Calculations on the etch step ClF3(g) → Cl (on 3 W) + 3 F (each on 3 W) (ClF3 breaking its Cl-F bond) on bare WC(0001), ending in W (in-plane supercell area: 0.88 nm2) with rev-vdW-DF2//r2SCAN+rVV10 (remark: not checked against measurements) yield a reaction energy (from the separated reactants to the product) of -12.46 eV.
With DFT (r2SCAN), we obtain for SiO2 (space group No. 152) (alpha-quartz form, pure shear stress on (01-11) along [2-1-10], cell otherwise relaxed) (remark: the indices depend on the axes' setting, which may be turned 180° about c from the usual one; on a coarse k-mesh that may miss the band edges) a band gap (at r2SCAN's highest stress) of 5.82 eV.
With rev-vdW-DF2, we obtain for IrF5* ⟶ IrF4* + F* at the Si-terminated (011) facet of IrSi (lattice constants b < a < c) (remark: this method missed its lab check) an activation barrier from the adsorbed reactant of 0.19 eV.
Calculations on the aqueous cleavage of the Si-C bond of Si(OH)3-CH3 (a cluster model of a low-k organosilicate) by HF with H3O⁺ (3 further explicit waters, etchant at 1 mol/L, its parts already together, associative path) with ωB97M-V/SMD//B3LYP-D4 (remark: this method missed its lab check) yield a Gibbs energy barrier at 25 °C (largest rise from the reactants or any minimum reached first) of 157.7 kJ/mol and a log10 of the Eyring rate per bond in s⁻¹ (25 °C, 1 mol/L of preassociated etchant) of -14.8.
Calculations on RhH⁻ formation by electron attachment to gas-phase Rh(O)H with loss of a neutral oxygen atom with B2GP-PLYP-D3(BJ)//ωB97X-D3(BJ) (remark: not checked against measurements; spin-contaminated) yield a thermochemical threshold energy at 0 K of 3.36 eV.
With r2SCAN+rVV10, we obtain for a surface O atom (bonded to 2 H and 2 Zn; donating an H bond to F, donating an H bond to O; 0.1 Å below the adsorbate-free surface's top heavy atom) beside intact adsorbed WF6 on InGaZnO4 (amorphous, 6.9 surface OH per nm²) (surface coverage 0.86 nm⁻²) (remark: one small patch, and a learned potential made the glass; the surface is metastable, as it has a lower form; a bond of the surface opens) a shortest bond length O-H of 0.99 Å, a longest bond length O-H of 1.01 Å, a shortest bond length O-Zn of 2.10 Å, a longest bond length O-Zn of 2.24 Å, a hydrogen-bond length from H to its acceptor (donated to O) of 1.66 Å and a hydrogen-bond length from H to its acceptor (donated to F) of 1.67 Å.
With HSE06 (relaxed in HSE06), we obtain for N on O's site in amorphous In-Zn oxide (In:Zn = 5:1) (at an O site originally bonded to Zn at 2.04 Å, In at 2.27 Å, In at 2.32 Å, In at 2.43 Å, In at 2.53 Å, Fermi level at the conduction band minimum, against ½N2 and ½O2) (remark: a learned potential made the glass; not checked against measurements, and a related check on crystals missed; one site in one model) a formation energy (charge +1) of 4.75 eV, a formation energy (charge 0) of 4.54 eV and a formation energy (charge -1) of 4.05 eV.
Calculations on interstitial Ru in Ru2Al3 (space group I4/mmm) (in an open site, not as a dumbbell, lowest such form found) with r2SCAN + dilute-defect thermodynamics with r2SCAN vibrations (remark: not checked against measurements; uses lower magnetic states in which it wasn't relaxed) yield a log10 of the equilibrium concentration per lattice site at 400 °C (stoichiometric crystal) of -44.7, a log10 of the equilibrium concentration per lattice site at 400 °C (0.2 at.% excess Al) of -51.7 and a log10 of the equilibrium concentration per lattice site at 400 °C (0.2 at.% excess Ru) of -37.7.
Calculations on the gas-phase dissociative electron attachment e⁻ + SeEtCl → SeCl + C2H5⁻ with r2SCAN-D4//ωB97X-D3(BJ) (remark: not checked against measurements) yield a thermochemical threshold energy at 0 K of 2.82 eV.
With RPBE ΔSCF on r2SCAN+rVV10 geometries, we obtain for a C atom (bonded to 3 H and C, and to Ti of the surface) of intact adsorbed AlEt3 on bare TiSi2 (001) substrate (C54 phase) (surface coverage 0.64 nm⁻²) (remark: not checked against measurements; the thin slab distorts; the surface is metastable, as it has a lower form) a core-level C 1s binding-energy shift (relative to C bonded to 3 H and C in gaseous AlEt3, after adding the adsorbate-free surface's work function) of -1.75 eV.
With DD-PBE0, we obtain for fluorine substituting for oxygen in amorphous indium gallium oxide with In:Ga = 1:5 (at EF = E_CBM, against ½F2 and ½O2) (remark: a learned potential made the glass; not checked against measurements; some of its traps are shallow in r2SCAN, and may ionise in a larger cell) a standard deviation over sites of the formation energy (charge -1) of 0.41 eV.
Calculations on the Mg-vacancy pair (Mg_Si–V_C) in 4H-SiC (4H polytype, charge -1, spin 1/2, on the hexagonal site of C and the quasi-cubic site of Si, about Cs symmetry, nucleus: Si with 3 C at 1.88 Å, with the most spin) with hybrid DFT (HSE06) yield a net spin on the atom (in its Voronoi cell) of 0.390 electrons, a net s spin on the atom (in its PAW sphere) of 0.040 electrons, a net p spin on the atom (in its PAW sphere) of 0.150 electrons and a net d spin on the atom (in its PAW sphere) of 0.002 electrons.
With harmonic transition-state theory on optB88-vdW//rev-vdW-DF2, we obtain for CNH2* → NH2* + C* on Ru(10-11) (remark: the same calculation in rev-vdW-DF2 missed its lab check on barriers) a log10 of the forward rate constant in s⁻¹ (200 °C) of 2.1, a log10 of the forward rate constant in s⁻¹ (300 °C) of 4.1, a log10 of the forward rate constant in s⁻¹ (400 °C) of 5.6 and a log10 of the backward rate constant in s⁻¹ (300 °C, per site at unit coverages) of -2.4.
Calculations on an O atom (bonded to C, and to Al of the surface) of intact adsorbed butanal on amorphous Al2O3 with 7.2 OH per nm² (coverage 0.90 per nm²) with r2SCAN ΔSCF on r2SCAN+rVV10 geometries (remark: not checked against measurements; one small patch, and a learned potential made the glass; the surface is metastable, as it has a lower form) yield an initial-state part of the O 1s shift (relative to O bonded to C in gaseous butanal) of 1.88 eV.
With PBE0-D3(BJ), we obtain for the gas-phase reaction V(iPr)Cl3 → VCl3 + iPr a bond dissociation enthalpy at 298 K of 153.1 kJ/mol and a reaction entropy at 298 K and 1 bar of 186 J/(mol K).
Calculations on W adatom on freestanding pristine 1H-WSe2 monolayer, biaxially stretched by 4% with r2SCAN+rVV10 (remark: this method missed its lab check; the top is a crossing of two electronic states) yield an energy relative to the free atom (at the transition state for passing through) of -1.22 eV and an energy relative to bulk W (at the transition state for passing through) of 7.14 eV.